Q: What does DFT (r2SCAN) give for an N vacancy near the interface of SiO2 on Si3N4 (model 2) (4.9 Å from interface 2 in a-Si3N4, coordinated by 3 Si) (remark: one site in one model; a metastable level in HSE06; the glass itself may hold the carrier; not converged with the cell's size; the same calculation in HSE06 missed its lab check)?
A: The -1/-2 CTL referenced to the VBM of amorphous Si3N4 is 3.37 eV and the -2/-3 CTL referenced to the VBM of amorphous Si3N4 is 2.59 eV.

Task: estimate the PBEsol on r²SCAN geometries result for Sb impurity in RhAl (No. 221) (chemical potentials bounded by the elemental phases or spontaneous vacancy formation, competing compounds not considered) (remark: the same calculation in r2SCAN missed its lab check; this route is in doubt).
Answer: equilibrium activation energy for diffusion by the Al vacancy mechanism, relative to its most stable site (Rh-rich limit) 1.63 eV and Q (V_Al mechanism, equilibrium, Al-rich, from the most stable site) 3.56 eV

Q: What does hybrid DFT (HSE06) give for a C atom (bonded to 3 Si at 1.83 Å; 2.1 Å from the defect's centre; 5.3 Å into the 4H-SiC from the interface) at a Si vacancy (charge -2; spin moment 2 μB; 5.3 Å into the 4H-SiC from the interface) in a stack of SiO2 on (11-20)-oriented SiC (4H polytype) (remark: one small model of the interface)?
A: The IAO partial charge on C in the ground state is -0.87 e.

Task: estimate the HISS result for an O vacancy with added 2 H near the interface of SiO2 on relaxed Si0.25Ge0.75(001) (distance from interface 1 into the amorphous SiO2: 0.0 Å) (remark: one site in one model; shallow levels aren't counted).
Answer: defect charge q stable over the whole Si0.25Ge0.75 bandgap 0.00 e